Computed values

the second transition state in the aqueous oxidation of the Ge-Si bond of GeH2(OH)-SiH3 (a cluster model of SiGe) by H2O2 with NH3 (3 further explicit waters, etchant at 1 mol/L, its parts already together, multistep oxidation; at this point: Ge-O forms, Ge-Si breaks, O-O breaks and 2 H transfers) was studied in ωB97M-V/SMD//B3LYP-D4, where its bond order (Wiberg) of the Ge–Si linkage to the departing fragment equals 0.43, its IAO atomic charge at the Ge centre equals 0.40 e, its IAO partial charge of the leaving silicon atom equals 0.83 e and its Wiberg index for the partially formed Ge-O bond equals 0.17.
Within ωB97M-V/SMD//B3LYP-D4, the transition state in the aqueous cleavage of the Ge-Si bond of GeH2(SiH3)-SiH3 (a cluster model of SiGe) by HF (6 further explicit waters, etchant at 1 mol/L, direct path with no adduct; at this point: Ge-F forms, Ge-Si breaks and H transfer) is found to have a bond order (Wiberg) of the Ge–Si linkage to the departing fragment of 0.16, an IAO atomic charge at the Ge centre of 0.63 e, an IAO partial charge of the leaving silicon atom of -0.03 e and a Wiberg index for the partially formed Ge-F bond of 0.49.
Within ωB97M-V/SMD//B3LYP-D4, the second transition state in the aqueous oxidation of the Ge-Si bond of Ge(SiH3)2(OH)-SiH3 (a cluster model of SiGe) by ClO⁻ (3 further explicit waters, etchant at 1 mol/L, multistep oxidation; at this point: Ge-O forms, Ge-Si breaks and O-Cl breaks) is found to have a bond order (Wiberg) of the Ge–Si linkage to the departing fragment of 0.78, an IAO atomic charge at the Ge centre of 0.25 e, an IAO partial charge of the leaving silicon atom of 0.62 e and a Wiberg index for the partially formed Ge-O bond of 0.09.
Within ωB97M-V/SMD//B3LYP-D4, the INT2 structure on the aqueous-phase pathway for Ge–Si scission of GeH2F-SiH3 (a molecular model of SiGe) by the HF2⁻ anion (3 further explicit waters, etchant at 1 mol/L, associative path; at this point: with the bond broken and a new group on the center) is found to have a bond order (Wiberg) of the Ge–Si linkage to the departing fragment of 0.08, an IAO atomic charge at the Ge centre of 1.26 e and an IAO partial charge of the leaving silicon atom of -0.23 e.
the first transition state of Ge-Si bond breaking in the aqueous etching of SiGe by HF (modeled with the Ge(SiH3)(OH)2-SiH3 cluster) (4 further explicit waters, etchant at 1 mol/L, direct path with no adduct; at this point: Ge-F forms and Ge-Si breaks) was studied in ωB97M-V/SMD//B3LYP-D4, where its bond order (Wiberg) of the Ge–Si linkage to the departing fragment equals 0.08, its IAO atomic charge at the Ge centre equals 1.34 e, its IAO partial charge of the leaving silicon atom equals -0.27 e and its Wiberg index for the partially formed Ge-F bond equals 0.57.
the first intermediate in the aqueous oxidation of the Ge-Si bond of GeH(SiH3)(OH)-SiH3 (a cluster model of SiGe) by H2O2 with HCl (3 further explicit waters, etchant at 1 mol/L, its parts already together, multistep oxidation; at this point: with the bond whole) was studied in ωB97M-V/SMD//B3LYP-D4, where its bond order (Wiberg) of the Ge–Si linkage to the departing fragment equals 0.91, its IAO atomic charge at the Ge centre equals 0.34 e and its IAO partial charge of the leaving silicon atom equals 0.64 e.
Within ωB97M-V/SMD//B3LYP-D4, the second intermediate in the aqueous oxidation of the Ge-Si bond of Ge(SiH3)2(OH)-SiH3 (a cluster model of SiGe) by H2O2 (3 further explicit waters, etchant at 1 mol/L, multistep oxidation; at this point: with the bond whole) is found to have a bond order (Wiberg) of the Ge–Si linkage to the departing fragment of 0.34, an IAO atomic charge at the Ge centre of 0.02 e and an IAO partial charge of the leaving silicon atom of 0.87 e.